rev-vdW-DF2 predicts that BN in Fmm2 (+1.5% biaxial strain in the (010) plane) has a lowest q = 0 optical phonon frequency ν_opt (minus sign if imaginary) of 749.7 cm^-1.